crystal; symmetry; system; functional; remark; result
IrGe2; Pnnm; -; r2SCAN; -; "mean atoms-in-molecules (AIM) charge on Ir -0.79 e; mean atoms-in-molecules (AIM) charge on Ge 0.39 e"
Pd4Y11Zn9; Cmmm; -; r2SCAN; -; "main component V_zz of the EFG tensor at Pd 10.4 ×10²¹ V/m²; Pd-site field-gradient asymmetry parameter 0.10; magnitude of e²qQ/h at the Pd site 167 MHz; highest-frequency Pd NQR line 49.9 MHz"
F2HgNi; Fdd2; -; r²SCAN+U; -; "conduction-band density-of-states effective mass 3.8 m0; N_c at 300 K 1.9e+20 per cm³; energy separation to the next conduction band of the same spin 0.44 eV; effective mass of holes 0.39 m0; hole DOS effective mass 0.40 m0; valence band effective density of states N_v at 300 K 6.3e+18 per cm³"
AmN2O2Si2; P1; -; r2SCAN; -; "valence band effective density of states N_v at 300 K 2.6e+21 per cm³; energy offset ΔE to the next same-spin valence band 0.00 eV"
Br9Cs3Mo2; P63/mmc; -; r²SCAN+U+rVV10; -; "G 8.4 GPa; E-modulus 21.3 GPa; Poisson's coefficient ν 0.27; ρ_calc 4.63 g/cc; bulk modulus 15.4 GPa; universal anisotropic index 0.38"
GeIr5Ti6; C2/m; -; r2SCAN; -; ρ × λ (worst axis) 37.0 ×10⁻¹⁶ Ω m²
CaNi12P6; R-3m; -; r2SCAN; -; "PDOS(E_F) of calcium 3d orbitals per eV per atom of Ca 0.40; PDOS(E_F) of nickel 3d orbitals per eV per atom of Ni 0.64; PDOS(E_F) of phosphorus 3p orbitals per eV per atom of P 0.43"
Au5Pd6Zr; Cmmm; -; r2SCAN; -; bulk modulus 169 GPa
SrYCuS3; P21/m; -; r2SCAN; -; "main component V_zz of the EFG tensor at Sr 1.71 ×10²¹ V/m²; Sr-site field-gradient asymmetry parameter 0.11; magnitude of e²qQ/h at the Sr site 12.6 MHz; highest-frequency Sr NQR line 2.10 MHz; main component V_zz of the EFG tensor at Y -1.43 ×10²¹ V/m²; Y-site field-gradient asymmetry parameter 0.86"
Ba2In2Sr3; C2/m; -; r2SCAN; metallic, and in good metals electrons carry most of the heat; "Pugh's ductility index (B/G) 2.19; compressional wave velocity 2.49 km/s; transverse acoustic velocity 1.33 km/s; average speed of sound 1.48 km/s; Debye temperature (Θ_D) 125 K; minimum phonon thermal conductivity 0.23 W m⁻¹ K⁻¹"
N2Ni3Sr2; Cmce; -; r2SCAN; -; ΔE_f -0.54 eV atom⁻¹
B4Mn3W; Pm; -; r2SCAN; -; "PDOS(E_F) of tungsten 5d orbitals per eV per atom of W 0.33; PDOS(E_F) of manganese 3d orbitals per eV per atom of Mn 0.40; PDOS(E_F) of boron 2p orbitals per eV per atom of B 0.067"
AlAuFe2; P4mm; -; r2SCAN; -; "mean atoms-in-molecules (AIM) charge on Fe -0.13 e; mean atoms-in-molecules (AIM) charge on Au -1.36 e; mean atoms-in-molecules (AIM) charge on Al 1.61 e"
Ir7Si4Y3; C2/m; 193Ir Mössbauer spectroscopy; r2SCAN; -; mean IS (vs. metallic Ir) 0.10 mm/s
In5La9Ru4; I4/mmm; -; r2SCAN; -; "number of electrons in occupied 5d states per La atom 2.2; centroid of the occupied La 5d PDOS (E_F = 0) -1.72 eV; number of electrons in occupied 4f states per La atom 0.2; centroid of the occupied La 4f PDOS (E_F = 0) -1.39 eV; number of electrons in occupied 4d states per Ru atom 7.3; centroid of the occupied Ru 4d PDOS (E_F = 0) -1.87 eV"
F3Mn2O; Pnma; -; r²SCAN+U; -; "fully spin-polarised energy range at the top of the valence band 1.76 eV; absolute difference between majority- and minority-spin CBM energies 1.89 eV"
AgCr8Mn3S16; R3m; -; r2SCAN; -; "PDOS(E_F) of silver 4d orbitals per eV per atom of Ag 0.32; PDOS(E_F) of manganese 3d orbitals per eV per atom of Mn 0.19; PDOS(E_F) of chromium 3d orbitals per eV per atom of Cr 0.17; PDOS(E_F) of sulfur 3p orbitals per eV per atom of S 0.30"
C13H12O3; P21; -; r²SCAN+rVV10; -; V/N 9.3 Å3/atom
GaPt6Zn5; Immm; -; r2SCAN; -; "width of the energy range where the principal components of Re ε differ in sign 0.00 eV; avg. Im ε_inter for λ from 800 to 2500 nm 14"
C4H5AgN2; P21/c; -; r²SCAN+rVV10; -; "slope of E_g versus pressure -160 meV/GPa; calculated dE_g/d ln V 2.91 eV; calculated derivative of the smallest direct gap with respect to ln V 1.91 eV; bulk modulus 18.3 GPa"
HfInPd14; P4/mmm; -; r2SCAN; -; "number of electrons in occupied 5d states per Hf atom 2.6; centroid of the occupied Hf 5d PDOS (E_F = 0) -3.32 eV; number of electrons in occupied 4d states per Pd atom 9.3; centroid of the occupied Pd 4d PDOS (E_F = 0) -2.59 eV; number of electrons in occupied 5s states per In atom 1.1; centroid of the occupied In 5s PDOS (E_F = 0) -6.55 eV"
sodium zinc phosphate; P21/c; -; r2SCAN; -; "mean atoms-in-molecules (AIM) charge on Na 0.90 e; mean atoms-in-molecules (AIM) charge on Zn 1.40 e; mean atoms-in-molecules (AIM) charge on P 3.87 e; mean atoms-in-molecules (AIM) charge on O -1.54 e"
BaPd5Ga2; Immm; -; r2SCAN; -; ρ × λ (worst axis) 28.8 ×10⁻¹⁶ Ω m²
HfNbTiZn; P4mm; -; r2SCAN; -; ΔE_f -0.08 eV atom⁻¹
Cl2FHgRb; P21/m; -; r²SCAN+rVV10; -; "number of electrons in occupied 4p states per Rb atom 6.0; occupied Rb 4p band centre relative to the VBM -8.31 eV; number of electrons in occupied 5d states per Hg atom 9.9; occupied Hg 5d band centre relative to the VBM -5.13 eV; number of electrons in occupied 3p states per Cl atom 5.6; occupied Cl 3p band centre relative to the VBM -1.53 eV"
Na3S8TeY3; R-3m; -; HSE06; -; calculated energy band gap 2.45 eV
Ca3Ge3Pd2; Cmcm; -; r2SCAN; -; avg. Im ε_inter for λ from 800 to 2500 nm 25
Li5SSb; P4/mmm; -; r2SCAN; -; "magnitude of e²qQ/h at the S site 1.84 MHz; highest-frequency S NQR line 0.922 MHz"
InLa2Pd4Sb3; P-4m2; -; r2SCAN; -; "number of electrons in occupied 5p states per Sb atom 3.5; centroid of the occupied Sb 5p PDOS (E_F = 0) -3.47 eV"
C12H8Cu3N14O6; P-1; -; r²SCAN+rVV10 shifted to the HSE06 gap; -; "refractive index at 589 nm for light polarized at 30° to a 1.70; principal refractive index at 589 nm (49° from b) 1.94; principal refractive index at 589 nm (42° from b) 2.18"
Ca7Au3; Pbca; -; r2SCAN; -; "average Bader volume of Ca 20.1 Å3; average Bader volume of Au 57.3 Å3"
As2AuCa2Pd; P-6m2; -; r2SCAN; -; "G 30.9 GPa; E-modulus 81.0 GPa; Poisson's coefficient ν 0.31; ρ_calc 6.72 g/cc; bulk modulus 64.8 GPa; universal anisotropic index 0.74"